First-principles data

[GGA-PBEsol] θ-Al₂O₃, complex of an O vacancy and a S substitutional on O, in the lowest-energy configuration along its migration path (remark: a rival form or path lies close; not checked against measurements): lowest principal value of the elastic dipole (positive if it expands the crystal) (charge +2, Fermi level at the valence band top) = 12.0 eV, middle principal value of the elastic dipole (positive if it expands the crystal) (charge +2, Fermi level at the valence band top) = 18.0 eV, highest principal value of the elastic dipole (positive if it expands the crystal) (charge +2, Fermi level at the valence band top) = 28.9 eV
[DD-r²SCAN] zircon-type HfSiO₄, complex of a Hf vacancy and a Si-on-Hf antisite defect, ground-state configuration in each charge state (remark: the supercell may bias an open shell's anisotropy; not checked against measurements): lowest principal value of the elastic dipole (positive if it expands the crystal) (charge -1, Fermi level at the valence band top) = -0.7 eV, middle principal value of the elastic dipole (positive if it expands the crystal) (charge -1, Fermi level at the valence band top) = 9.8 eV, highest principal value of the elastic dipole (positive if it expands the crystal) (charge -1, Fermi level at the valence band top) = 22.0 eV
[HSE06] baddeleyite-type HfO₂, complex of a Sr substitutional on Hf and a S substitutional on O, ground-state configuration in each charge state (remark: not checked against measurements): lowest principal value of the elastic dipole (positive if it expands the crystal) (charge +2, Fermi level at the valence band top) = 17.6 eV, middle principal value of the elastic dipole (positive if it expands the crystal) (charge +2, Fermi level at the valence band top) = 26.5 eV, highest principal value of the elastic dipole (positive if it expands the crystal) (charge +2, Fermi level at the valence band top) = 30.7 eV
[r²SCAN] wurtzite BeO (P63mc), interstitial N, in the lowest form on its migration path (remark: not checked against measurements): lowest principal value of the elastic dipole (positive if it expands the crystal) (charge -1, Fermi level at the valence band top) = 15.4 eV, middle principal value of the elastic dipole (positive if it expands the crystal) (charge -1, Fermi level at the valence band top) = 17.7 eV, highest principal value of the elastic dipole (positive if it expands the crystal) (charge -1, Fermi level at the valence band top) = 29.7 eV
[HSE06] HfZrO4 (Pc), Sr on Hf's site next to Ti on Hf's site, an ordered alloy, in its lowest form at each charge (remark: the pair may not be bound; the supercell may bias an open shell's anisotropy; not checked against measurements): lowest principal value of the elastic dipole (positive if it expands the crystal) (charge -3, Fermi level at the valence band top) = 13.6 eV, middle principal value of the elastic dipole (positive if it expands the crystal) (charge -3, Fermi level at the valence band top) = 21.1 eV, highest principal value of the elastic dipole (positive if it expands the crystal) (charge -3, Fermi level at the valence band top) = 29.8 eV
[HSE06] 4H-SiC (P6₃mc), complex of a N interstitial defect and a P substitutional on Si, ground-state configuration in each charge state (remark: not checked against measurements): lowest principal value of the elastic dipole (positive if it expands the crystal) (charge +1, Fermi level at the valence band top) = 2.3 eV, middle principal value of the elastic dipole (positive if it expands the crystal) (charge +1, Fermi level at the valence band top) = 5.8 eV, highest principal value of the elastic dipole (positive if it expands the crystal) (charge +1, Fermi level at the valence band top) = 29.2 eV
[DD-r²SCAN] beta-Si₃N₄, complex of a Mg substitutional on Si and a C substitutional on Si, ground-state configuration in each charge state (remark: not checked against measurements): lowest principal value of the elastic dipole (positive if it expands the crystal) (charge -2, Fermi level at the valence band top) = 0.6 eV, middle principal value of the elastic dipole (positive if it expands the crystal) (charge -2, Fermi level at the valence band top) = 4.4 eV, highest principal value of the elastic dipole (positive if it expands the crystal) (charge -2, Fermi level at the valence band top) = 20.3 eV
[HSE06] argutite (GeO₂), complex of a Ge vacancy and a Ta substitutional on Ge, in the lowest-energy configuration along its migration path (remark: not checked against measurements): lowest principal value of the elastic dipole (positive if it expands the crystal) (charge -3, Fermi level at the valence band top) = 13.3 eV, middle principal value of the elastic dipole (positive if it expands the crystal) (charge -3, Fermi level at the valence band top) = 23.8 eV, highest principal value of the elastic dipole (positive if it expands the crystal) (charge -3, Fermi level at the valence band top) = 26.4 eV